Calculated properties

When CdGa2SiAs4 (space group I-42m) is calculated with r²SCAN, the E_f is -0.32 eV/atom.
When B2 MgO is calculated with r²SCAN, the E_f is -2.16 eV/atom. When MgO (Fm-3m) is measured, the formation enthalpy is -601.7 kJ/mol (298 K, coarse-crystalline).
We ran r²SCAN on NaYZrS4 (space group P2/m, no. 10) and found that its E_f is -1.95 eV/atom.
When Fe2CoAl4 (space group I4/mmm) is calculated with r²SCAN, the E_f is -0.29 eV/atom.
We ran r²SCAN on Y10NiAl3 (space group P63/mmc) and found that its E_f is -0.28 eV/atom.
We ran r²SCAN on TiSiO4 (space group F-43m, no. 216) and found that its E_f is -3.11 eV/atom.
We ran r²SCAN on Sc2IrO6 (space group P321, no. 150) and found that its E_f is -2.44 eV/atom.
We ran r²SCAN on Rb3ScF6 (space group Fm-3m, no. 225) and found that its E_f is -3.52 eV/atom.
When ordered Al2CSe0.5S0.5 (space group R3m, no. 160) is calculated with r²SCAN, the E_f is -0.66 eV/atom.
When ordered ZnGe0.5Si0.5N2 (space group P21, no. 4) is calculated with r²SCAN, the E_f is -0.64 eV/atom.
When C15H14ON2 (space group P-1) is calculated with r²SCAN+D4, the E_f is -0.10 eV/atom.
We ran r²SCAN+rVV10 on Na2GaH5 (space group I41/amd, no. 141) and found that its E_f is -0.17 eV/atom.
When SrRu2O6 (space group P-31m, no. 162) is calculated with r²SCAN, the E_f is -1.68 eV/atom.
When Zr5AgSn3 (space group P63/mcm, no. 193) is calculated with r²SCAN, the E_f is -0.55 eV/atom.
When ZrSe2S (space group P21/m) is calculated with r²SCAN+rVV10, the E_f is -1.33 eV/atom.
When Mn5O8 (space group C2/m) is calculated with HSE, the E_f is -1.81 eV/atom.
We ran r²SCAN+rVV10 on (CH6N3)(N3O4) (space group P-1, no. 2) and found that its E_f is -0.28 eV/atom.
When Ti5Fe4Sb4 (space group R3m) is calculated with r²SCAN, the E_f is -0.30 eV/atom.
When Sr6FeRh3O12 (space group R32, no. 155) is calculated with r²SCAN+U, the E_f is -2.30 eV/atom.
When KPF6 (space group R-3, no. 148) is calculated with r²SCAN, the E_f is -3.02 eV/atom. In the lab, KPF6 (phase not stated) shows a formation enthalpy of -2350.6 kJ/mol.
When YTa3C4 (space group Cmmm, no. 65) is calculated with r²SCAN, the E_f is -0.63 eV/atom.
When Fe2Ni (space group P-3m1, no. 164) is calculated with r²SCAN, the E_f is 0.02 eV/atom.
When SrCo2H6 (space group Pmma) is calculated with r²SCAN, the E_f is -0.26 eV/atom.
We ran r²SCAN+rVV10 on HfPd7As2 (space group I4/mmm, no. 139) and found that its E_f is -0.58 eV/atom.
When Zn2GeS4 (space group I-42m, no. 121) is calculated with HSE, the E_f is -0.71 eV/atom.
We ran r²SCAN on YScSi2O7 (space group P2/c, no. 13) and found that its E_f is -3.47 eV/atom.
When V8O (space group P42/mnm, no. 136) is calculated with HSE, the E_f is -0.57 eV/atom.
When LiNbO2 (space group P63/mmc, no. 194) is calculated with r²SCAN, the E_f is -2.61 eV/atom.
When GdGaSn2 (space group P4/mmm, no. 123) is calculated with r²SCAN, the E_f is -0.46 eV/atom.
When Ba4AsS2 (space group Cmcm, no. 63) is calculated with r²SCAN, the E_f is -1.82 eV/atom.
We ran r²SCAN+U on NaMnVO4 (space group Pnma) and found that its E_f is -2.33 eV/atom.
When AgCdInS3 (space group Cm, no. 8) is calculated with r²SCAN+rVV10, the E_f is -0.61 eV/atom.